Calculated properties

At the transition-state theory on RPBE//r2SCAN+rVV10 level, the reaction Ge2H6(g) → Ge2H5* + H* (dissociative adsorption) at two neighbouring rebonded atoms at a step's foot (bare Si and bare Si) on clean Si(001)-(2×1) surface with rebonded SB step edges (4.73 nm² cell) (remark: r2SCAN+rVV10 missed its lab check on barriers; the steps were kept buckled, though a level form with spins is lower in some methods) shows a log10 of the rate of crossing the barrier in s⁻¹ (from the gas at 1 Torr, per free site, 800 °C) of 0.0 and a log10 of the rate of crossing the barrier in s⁻¹ (from the gas at 1 Torr, per free site, 1000 °C) of 0.3. According to transition-state theory on RPBE//r2SCAN+rVV10, the reaction O-Hf(NEt2)3* + H2S → O-Hf(NEt2)2(SH)* + HNEt2 (co-reactant's ligand exchange; following O-H* + Hf(NEt2)4 → O-Hf(NEt2)3* + HNEt2; the grafted Hf is bonded to one O and one OH of the surface) on α-cristobalite SiO2(101) with 4.9 single silanols per nm² (1.63 nm² cell) (remark: r2SCAN+rVV10 missed its lab check on barriers; a higher saddle may lie on the way; a lower path may exist) has a log10 of the rate of crossing the barrier in s⁻¹ (from the gas at 1 Torr, per free site, 100 °C) of -8.3, a log10 of the rate of crossing the barrier in s⁻¹ (from the gas at 1 Torr, per free site, 200 °C) of -6.0, a log10 of the rate of crossing the barrier in s⁻¹ (from the gas at 1 Torr, per free site, 300 °C) of -4.4 and a log10 of the rate of crossing the barrier in s⁻¹ (from the gas at 1 Torr, per free site, 400 °C) of -3.3.